Calculated properties

Formula	Case	Functional	Remark	E_seg,min (from a bulk Cu interstitial site, negative if bound) [eV]
N at the coincidence interface of Cu(111) with N-terminated wurtzite AlN(000-1)	one solute atom per 0.72 nm², matched at 13:9 surface cells, rotated by 13.9°, AlN strained by -2.2% and -2.2%	DFT-PBEsol	not checked against measurements; an idealized interface, with no sites tried inside the AlN; the cell's two interfaces act on each other across the thin layer	-0.56
H at the Σ9 symmetric tilt grain boundary with [1-10] tilt axis and (114) habit plane in fcc Cu	one solute per 1.08 nm² of boundary area	DFT (r2SCAN)	this method missed its lab check	-0.11